Relaxed structures from a DFT study of interstitial Zn at the As core of the Frank partial of vacancy type in GaAs (F-43m)

They can include metastable forms and reference structures, such as a clean host or a free molecule. Learned potentials proposed many of the starting structures, and made any amorphous part.

The defect in the dipole's cell (As308Ga308Zn, charge +2), relaxed in r2SCAN:
617
Lattice="21.3215 -21.2769 -1.8854 20.0624 21.2769 1.9412 0 0 16.0337" pbc="T T T"
As 23.971 -11.877 0.047
As 30.829 -11.17 0.007
Ga 26.285 -11.039 0.026
As 26.291 -8.583 0.031
Ga 28.53 -7.6 0.007
As 33.063 -7.415 0.037
Ga 7.86 -6.675 0.043
As 28.506 -5.195 0.021
Ga 24.005 -4.546 0.042
As 7.897 -4.207 0.031
Ga 30.55 -3.87 0.035
Ga 10.264 -3.677 -0.031
Ga 3.348 -2.977 0.028
As 24.096 -2.113 0.04
Ga 29.534 -1.692 0.034
Ga 26.358 -1.223 0.022
As 3.489 -0.489 0.039
As 37.71 -0.352 0.047
As 19.111 -18.344 0.089
Ga 21.496 -17.581 0.09
As 21.589 -15.12 0.069
Ga 23.943 -14.339 0.054
Ga 16.949 -14.108 0.076
As 17.003 -11.643 0.07
Ga 19.347 -10.954 0.064
Ga 12.432 -10.424 0.078
As 19.378 -8.504 0.064
As 12.446 -7.969 0.09
Ga 21.699 -7.758 0.053
Ga 14.813 -7.411 0.062
Ga 35.277 -6.237 0.055
As 21.705 -5.313 0.055
As 14.844 -4.976 0.067
Ga 17.19 -4.346 0.071
As 35.279 -3.72 0.051
Ga 37.641 -2.844 0.055
As 17.245 -1.923 0.095
Ga 19.562 -1.18 0.071
Ga 12.673 -0.791 0.123
As 12.756 1.518 0.986
As 7.394 6.166 1.919
Ga 9.442 7.657 1.865
As 14.126 7.714 1.938
Ga 11.681 11.386 1.927
Ga 27.468 -14.297 2.022
As 27.477 -11.79 2.034
Ga 29.662 -10.571 2.033
As 29.75 -8.119 2.039
Ga 25.147 -7.767 2.039
Ga 31.888 -6.75 2.047
As 25.148 -5.317 2.042
Ga 27.403 -4.38 2.026
As 31.882 -4.249 2.043
As 4.481 -3.869 2.034
Ga 34.055 -2.919 2.049
As 27.72 -1.951 2.03
Ga 22.992 -1.253 2.05
As 34.065 -0.301 2.04
Ga 4.789 0.292 2.025
Ga 38.95 0.455 2.05
Ga 31.871 0.993 2.029
As 22.983 1.174 2.046
Ga 25.292 1.951 2.032
As 4.976 2.802 2.003
As 32.158 3.472 2.02
Ga 7.389 3.563 2.021
Ga 34.543 4.026 2.022
As 25.299 4.356 2.023
As 18.543 4.521 2.047
Ga 27.647 4.918 2.02
Ga 20.837 5.302 2.026
As 34.655 6.511 2.012
As 27.727 7.35 2.004
As 20.852 7.739 1.995
Ga 30.106 7.849 2.007
Ga 23.168 8.472 1.997
Ga 16.38 8.619 1.973
As 30.126 10.304 1.998
As 23.188 10.913 1.982
As 16.322 11.054 1.952
Ga 25.529 11.585 1.988
Ga 18.631 11.878 1.966
As 25.556 14.03 1.977
As 18.641 14.33 1.955
Ga 20.981 15.1 1.966
As 21.041 17.559 1.957
As 22.685 -18.411 2.097
Ga 17.94 -17.493 2.092
As 25.128 -15.15 2.058
As 18.067 -15.015 2.079
Ga 20.427 -14.28 2.075
As 20.481 -11.817 2.067
As 13.55 -11.348 2.071
Ga 22.814 -11.047 2.054
Ga 15.901 -10.728 2.075
As 22.84 -8.589 2.053
As 15.923 -8.277 2.078
As 8.956 -7.592 2.055
Ga 18.268 -7.632 2.07
Ga 11.305 -6.999 2.066
As 18.292 -5.194 2.076
As 11.317 -4.513 2.073
Ga 20.606 -4.46 2.062
Ga 13.73 -4.182 2.091
Ga 6.865 -3.243 2.051
As 20.684 -2.022 2.066
As 13.715 -1.786 2.121
Ga 16.087 -1.104 2.086
As 7.115 -0.746 2.063
As 16.259 1.297 2.101
Ga 18.534 2.091 2.065
Ga 14.047 5.329 2.162
As 11.602 4.849 2.583
As 12.738 1.495 3.447
As 10.872 6.964 3.689
Ga 12.929 8.345 3.921
As 12.9 10.761 3.928
As 15.152 14.27 3.945
As 17.503 17.604 3.948
As 19.967 20.874 3.946
Ga 26.272 -11.042 4.041
As 26.28 -8.582 4.045
As 12.449 -7.956 4.048
Ga 28.499 -7.561 4.035
As 33.071 -7.444 4.044
As 28.489 -5.168 4.042
Ga 30.545 -3.866 4.046
As 35.279 -3.726 4.049
Ga 3.345 -2.975 4.029
Ga 29.531 -1.688 4.019
Ga 26.359 -1.227 4.044
As 3.487 -0.488 4.003
Ga 1.153 0.393 3.995
As 30.531 0.502 4.038
Ga 35.359 0.517 4.036
As 26.391 1.151 4.046
Ga 15.067 2.124 4.034
As 8.537 2.582 4.041
As 35.62 3.045 4.03
Ga 3.751 3.65 3.988
As 28.735 4.113 4.043
As 21.915 4.448 4.039
Ga 31.124 4.471 4.037
Ga 24.224 5.187 4.043
As 31.214 6.927 4.017
Ga 33.578 7.469 4.019
As 24.275 7.615 4.002
As 17.457 7.791 3.995
Ga 26.616 8.262 3.988
Ga 19.756 8.59 4.002
As 26.643 10.695 3.987
As 19.754 11.035 3.977
Ga 29.018 11.226 4
Ga 15.148 11.801 3.955
Ga 22.081 11.787 3.984
As 22.114 14.24 3.973
Ga 24.465 14.939 3.983
Ga 17.473 15.139 3.957
Ga 19.871 18.398 3.956
As 19.111 -18.346 4.099
Ga 21.496 -17.584 4.101
As 21.587 -15.122 4.081
Ga 23.941 -14.342 4.069
Ga 16.948 -14.113 4.082
As 23.962 -11.879 4.06
As 17.004 -11.648 4.076
Ga 19.348 -10.956 4.072
Ga 12.439 -10.411 4.061
As 19.38 -8.505 4.072
Ga 21.701 -7.76 4.06
Ga 14.815 -7.398 4.095
Ga 7.859 -6.673 4.065
Ga 35.277 -6.248 4.059
As 21.708 -5.314 4.064
As 14.841 -4.96 4.117
Ga 24.009 -4.549 4.05
Ga 17.187 -4.338 4.082
As 7.897 -4.202 4.073
Ga 37.638 -2.846 4.063
As 24.097 -2.115 4.056
As 17.242 -1.914 4.077
Ga 19.558 -1.174 4.061
As 37.709 -0.352 4.052
Ga 8.242 0.065 4.144
As 19.555 1.259 4.098
Ga 21.859 2.015 4.051
As 15.195 4.515 4.102
Ga 17.461 5.363 4.052
Ga 10.261 -3.68 4.176
Ga 12.69 -0.831 4.152
Ga 10.976 3.098 4.24
As 10.34 -1.255 4.819
Ga 28.608 1.825 4.8
Ga 9.536 7.375 5.805
As 9.593 9.912 5.829
As 7.351 6.152 5.895
As 14.007 7.543 5.942
Ga 11.685 11.345 5.931
Ga 27.488 -14.303 6.044
As 27.49 -11.8 6.033
Ga 29.708 -10.645 5.957
As 29.769 -8.171 6.003
Ga 31.887 -6.761 6.039
Ga 27.397 -4.365 6.048
As 31.884 -4.254 6.047
As 4.464 -3.863 6.04
As 27.735 -1.94 6.047
As 34.125 -0.334 6.047
Ga 4.659 0.329 6.025
Ga 31.93 0.871 6.039
Ga 25.217 1.911 6.041
As 4.949 2.814 5.992
As 32.156 3.407 6.029
Ga 7.36 3.605 6.016
Ga 34.529 4.016 6.033
As 25.34 4.338 6.03
Ga 27.672 5.054 6.026
Ga 20.819 5.292 6.046
As 34.654 6.503 6.026
As 27.713 7.45 6.012
As 20.867 7.732 6.002
Ga 30.11 7.869 6.015
Ga 16.267 8.533 5.985
Ga 23.179 8.475 6.005
As 30.135 10.32 6.007
As 23.192 10.914 5.991
As 16.288 10.991 5.963
Ga 25.537 11.568 5.998
Ga 18.601 11.848 5.977
As 25.56 14.02 5.991
As 18.628 14.308 5.964
Ga 20.971 15.09 5.973
As 21.037 17.553 5.962
As 22.691 -18.41 6.109
Ga 17.938 -17.492 6.099
As 25.139 -15.15 6.071
As 18.066 -15.014 6.089
Ga 20.425 -14.279 6.084
As 20.479 -11.817 6.077
As 13.54 -11.328 6.078
Ga 22.81 -11.045 6.066
Ga 15.9 -10.743 6.083
As 22.838 -8.587 6.065
As 15.926 -8.298 6.086
Ga 25.144 -7.765 6.052
As 8.976 -7.596 6.064
Ga 18.267 -7.635 6.078
Ga 11.359 -7.114 6.079
As 25.147 -5.314 6.055
As 18.288 -5.198 6.084
As 11.407 -4.682 6.088
Ga 20.601 -4.465 6.069
Ga 13.738 -4.023 6.112
Ga 6.829 -3.192 6.064
Ga 34.07 -2.94 6.054
As 20.654 -2.029 6.073
Ga 22.967 -1.263 6.058
Ga 16.198 -1.039 6.094
As 6.916 -0.653 6.082
Ga 38.957 0.452 6.058
As 22.936 1.164 6.054
As 16.047 1.368 6.145
Ga 18.386 2.11 6.085
As 18.515 4.535 6.076
Ga 13.904 5.099 6.073
As 13.848 -1.568 6.164
As 12.101 3.455 6.351
As 10.373 -1.203 7.346
Ga 28.608 1.826 7.273
As 10.705 6.882 7.833
Ga 12.833 8.226 7.932
As 12.876 10.681 7.934
Ga 26.285 -11.043 8.045
As 26.289 -8.585 8.05
Ga 28.526 -7.597 8.018
As 33.067 -7.439 8.047
As 28.503 -5.193 8.036
As 7.912 -4.19 8.046
Ga 30.547 -3.869 8.049
Ga 10.273 -3.639 7.988
Ga 3.35 -2.966 8.044
Ga 29.533 -1.69 8.049
Ga 26.355 -1.221 8.041
Ga 8.327 0.187 7.956
Ga 1.157 0.394 8.031
As 30.53 0.501 8.037
As 26.392 1.156 8.035
As 8.582 2.818 8.029
As 35.62 3.042 8.037
Ga 3.761 3.651 7.996
As 28.735 4.118 8.013
As 21.922 4.446 8.044
Ga 31.126 4.472 8.018
Ga 24.229 5.187 8.018
As 31.215 6.928 8.017
Ga 33.575 7.483 8.024
As 24.275 7.615 8.014
As 17.457 7.785 7.983
Ga 26.616 8.262 8.034
Ga 19.754 8.587 7.993
As 26.642 10.693 8.013
As 19.754 11.032 7.981
Ga 29.016 11.226 8.012
Ga 15.116 11.772 7.957
Ga 22.08 11.788 7.99
As 22.111 14.241 7.98
As 15.143 14.253 7.951
Ga 24.461 14.943 7.986
Ga 17.466 15.131 7.963
As 17.503 17.601 7.955
Ga 19.875 18.399 7.964
As 19.99 20.877 7.955
As 19.109 -18.344 8.105
Ga 21.493 -17.58 8.106
As 21.59 -15.119 8.088
Ga 23.945 -14.339 8.076
Ga 16.95 -14.11 8.093
As 23.969 -11.877 8.066
As 17.005 -11.645 8.089
Ga 19.348 -10.954 8.082
Ga 12.434 -10.42 8.094
As 19.379 -8.504 8.082
As 12.448 -7.963 8.107
Ga 21.699 -7.758 8.071
Ga 14.813 -7.399 8.081
Ga 7.866 -6.662 8.059
Ga 35.274 -6.249 8.066
As 21.705 -5.312 8.073
As 14.842 -4.961 8.088
Ga 24.005 -4.547 8.059
Ga 17.188 -4.333 8.089
As 35.278 -3.728 8.065
Ga 37.638 -2.848 8.07
As 24.094 -2.113 8.058
As 17.237 -1.91 8.114
Ga 19.554 -1.176 8.09
Ga 12.68 -0.593 8.13
As 3.495 -0.479 8.054
As 37.708 -0.355 8.063
Ga 35.359 0.515 8.059
As 19.558 1.257 8.059
Ga 21.86 2.014 8.059
Ga 10.696 4.372 8.118
As 15.111 4.523 8.113
Ga 17.391 5.359 8.078
Ga 14.935 2.121 8.243
As 12.572 1.753 8.908
Ga 9.465 7.589 9.791
As 7.365 6.187 9.949
As 14.103 7.674 9.934
As 9.531 10.046 9.886
Ga 11.683 11.356 9.925
Ga 29.666 -10.583 10.007
As 29.753 -8.129 10.039
Ga 31.888 -6.755 10.048
Ga 27.403 -4.38 10.043
As 4.501 -3.848 10.046
Ga 6.888 -3.192 10.044
As 27.72 -1.951 10.047
As 7.168 -0.673 10.029
Ga 4.806 0.305 10.032
Ga 31.871 0.992 10.046
As 4.961 2.81 10.015
As 32.159 3.471 10.037
Ga 7.35 3.614 9.999
Ga 34.544 4.026 10.039
As 25.3 4.356 10.041
Ga 27.648 4.918 10.037
Ga 20.828 5.304 10.044
As 34.657 6.51 10.029
As 27.729 7.35 10.022
As 20.853 7.741 10.009
Ga 30.108 7.848 10.024
Ga 23.169 8.476 10.013
Ga 16.352 8.601 9.976
As 30.129 10.304 10.015
As 23.192 10.918 9.998
As 16.313 11.038 9.965
Ga 25.533 11.592 10.005
Ga 18.622 11.872 9.98
As 25.564 14.04 9.993
As 18.639 14.325 9.971
Ga 20.98 15.101 9.982
As 21.043 17.561 9.973
As 22.681 -18.411 10.114
Ga 17.941 -17.494 10.109
As 25.13 -15.152 10.085
As 18.068 -15.017 10.097
Ga 20.428 -14.281 10.094
Ga 27.471 -14.298 10.056
As 20.482 -11.818 10.085
As 27.478 -11.792 10.056
As 13.551 -11.348 10.087
Ga 22.815 -11.047 10.073
Ga 15.901 -10.727 10.091
As 22.84 -8.59 10.071
As 15.923 -8.275 10.092
Ga 25.148 -7.768 10.056
As 8.962 -7.59 10.066
Ga 18.268 -7.628 10.086
Ga 11.309 -6.986 10.081
As 25.148 -5.317 10.059
As 18.291 -5.189 10.092
As 11.32 -4.498 10.087
Ga 20.605 -4.458 10.079
As 31.883 -4.253 10.053
Ga 13.724 -4.12 10.091
Ga 34.055 -2.921 10.061
As 20.681 -2.02 10.083
As 13.691 -1.715 10.106
Ga 22.989 -1.252 10.067
Ga 16.072 -1.08 10.106
As 34.065 -0.302 10.056
Ga 38.948 0.455 10.064
As 22.983 1.175 10.062
As 16.242 1.316 10.112
Ga 25.292 1.952 10.05
Ga 18.515 2.096 10.082
As 18.533 4.526 10.06
Ga 13.994 5.286 10.125
As 11.567 4.778 10.496
As 12.716 1.511 11.444
As 10.866 6.908 11.657
Ga 12.909 8.312 11.908
As 12.895 10.737 11.937
Ga 28.506 -7.568 12.04
Ga 3.346 -2.975 12.039
Ga 29.533 -1.69 12.032
As 3.486 -0.488 12.004
Ga 1.153 0.394 12.005
Ga 15.029 2.115 12.043
As 8.521 2.575 12.021
As 35.621 3.045 12.048
Ga 3.745 3.648 12.003
As 31.215 6.926 12.034
Ga 33.579 7.469 12.035
As 24.275 7.616 12.018
As 17.452 7.791 11.999
Ga 26.617 8.264 12.004
Ga 19.753 8.592 12.013
As 26.645 10.697 12.002
As 19.756 11.037 11.99
Ga 29.021 11.228 12.014
Ga 15.141 11.791 11.966
Ga 22.084 11.793 11.999
As 22.122 14.249 11.988
As 15.15 14.263 11.958
Ga 24.475 14.954 11.998
Ga 17.471 15.135 11.971
As 17.502 17.601 11.963
Ga 19.869 18.397 11.971
As 19.965 20.874 11.959
As 19.112 -18.345 12.117
Ga 21.498 -17.585 12.12
As 21.588 -15.123 12.101
Ga 23.942 -14.343 12.09
Ga 16.947 -14.113 12.098
As 23.964 -11.88 12.079
As 17.003 -11.648 12.092
Ga 19.347 -10.955 12.089
Ga 26.274 -11.04 12.058
Ga 12.439 -10.41 12.076
As 26.282 -8.581 12.063
As 19.38 -8.505 12.087
As 12.449 -7.955 12.06
Ga 21.701 -7.759 12.077
Ga 14.812 -7.388 12.101
As 33.068 -7.434 12.051
Ga 7.859 -6.674 12.069
Ga 35.278 -6.242 12.069
As 21.708 -5.314 12.08
As 28.493 -5.173 12.054
As 14.836 -4.947 12.11
Ga 24.009 -4.549 12.067
Ga 17.185 -4.333 12.097
As 7.897 -4.204 12.065
Ga 30.548 -3.868 12.056
As 35.279 -3.722 12.063
Ga 37.64 -2.844 12.077
As 24.098 -2.115 12.071
As 17.235 -1.91 12.09
Ga 19.553 -1.172 12.078
Ga 26.361 -1.229 12.062
As 37.71 -0.351 12.068
As 30.532 0.5 12.055
Ga 35.359 0.517 12.052
As 26.392 1.15 12.063
As 19.556 1.26 12.107
Ga 21.859 2.016 12.067
As 28.737 4.112 12.06
As 21.912 4.449 12.054
As 15.171 4.509 12.084
Ga 31.126 4.471 12.054
Ga 24.222 5.189 12.06
Ga 17.445 5.363 12.063
Ga 10.26 -3.682 12.192
Ga 12.677 -0.797 12.163
Ga 8.243 0.058 12.155
Ga 10.947 3.129 12.155
As 10.336 -1.261 12.846
Ga 28.609 1.824 12.817
Ga 9.54 7.383 13.733
As 9.576 9.933 13.825
As 7.379 6.12 13.93
Ga 11.68 11.356 13.926
Ga 29.701 -10.636 13.968
As 29.769 -8.164 14.018
As 6.866 -0.737 14.036
Ga 4.64 0.311 14.035
As 4.948 2.8 14.004
As 32.156 3.407 14.046
Ga 7.367 3.551 13.989
As 25.341 4.338 14.045
Ga 27.673 5.054 14.041
As 34.653 6.502 14.042
As 27.713 7.45 14.028
As 14.019 7.585 13.955
As 20.863 7.733 14.015
Ga 30.11 7.869 14.031
Ga 16.291 8.549 13.993
Ga 23.178 8.475 14.02
As 30.135 10.321 14.023
As 23.19 10.914 14.005
As 16.295 11.005 13.979
Ga 25.536 11.568 14.012
Ga 18.608 11.854 13.99
As 25.56 14.02 14.005
As 18.631 14.313 13.979
Ga 20.973 15.092 13.986
As 21.038 17.554 13.976
As 22.698 -18.411 14.128
Ga 17.938 -17.492 14.117
As 25.15 -15.155 14.089
As 18.064 -15.014 14.106
Ga 20.422 -14.279 14.101
Ga 27.502 -14.31 14.061
As 20.479 -11.816 14.093
As 27.492 -11.804 14.05
As 13.539 -11.328 14.094
Ga 22.811 -11.044 14.082
Ga 15.899 -10.741 14.096
As 22.839 -8.586 14.081
As 15.924 -8.295 14.094
Ga 25.146 -7.762 14.068
As 8.971 -7.598 14.077
Ga 18.266 -7.637 14.093
Ga 11.355 -7.125 14.093
Ga 31.888 -6.755 14.053
As 25.148 -5.312 14.071
As 18.287 -5.2 14.096
As 11.405 -4.696 14.099
Ga 20.601 -4.466 14.085
Ga 27.403 -4.37 14.062
As 31.884 -4.249 14.062
Ga 13.74 -4.05 14.117
As 4.444 -3.887 14.053
Ga 6.808 -3.25 14.058
Ga 34.071 -2.938 14.07
As 20.655 -2.031 14.086
As 27.738 -1.945 14.062
Ga 22.969 -1.263 14.073
Ga 16.198 -1.054 14.119
As 34.126 -0.332 14.064
Ga 38.958 0.453 14.074
Ga 31.931 0.871 14.055
As 22.938 1.163 14.068
As 16.057 1.357 14.136
Ga 25.219 1.911 14.057
Ga 18.4 2.109 14.096
Ga 34.529 4.016 14.05
As 18.507 4.535 14.086
Ga 14.016 5.152 14.097
Ga 20.816 5.293 14.059
As 13.847 -1.599 14.154
As 11.994 3.672 14.298
Ga 28.609 1.826 15.289
As 10.328 -1.239 15.373
As 10.731 7.336 15.851
Ga 8.154 0.009 15.978
Ga 1.156 0.393 16.049
As 8.404 2.519 16.029
Ga 3.773 3.645 16.015
As 28.735 4.118 16.029
Ga 31.125 4.472 16.034
Ga 24.23 5.187 16.032
As 31.214 6.929 16.034
Ga 33.574 7.484 16.04
As 24.272 7.614 16.03
As 17.459 7.793 16.002
Ga 26.614 8.26 16.05
Ga 12.967 8.404 15.958
Ga 19.76 8.586 16.01
As 26.639 10.691 16.028
As 12.905 10.807 15.952
As 19.752 11.03 15.998
Ga 29.012 11.224 16.026
Ga 15.156 11.829 15.975
Ga 22.078 11.781 16.007
As 22.103 14.232 15.996
As 15.156 14.292 15.968
Ga 24.45 14.926 16.002
Ga 17.48 15.15 15.98
As 17.509 17.614 15.971
Ga 19.881 18.405 15.979
As 19.994 20.88 15.969
As 30.531 0.501 16.054
Ga 35.36 0.515 16.077
As 26.393 1.155 16.051
As 19.564 1.252 16.071
Ga 21.866 2.012 16.074
Zn 10.788 2.451 16.091
As 35.62 3.042 16.054
As 21.923 4.445 16.057
Ga 17.419 5.367 16.1
Ga 15.045 2.146 16.234
As 15.118 4.541 16.162
Ga 11.215 5.079 16.168
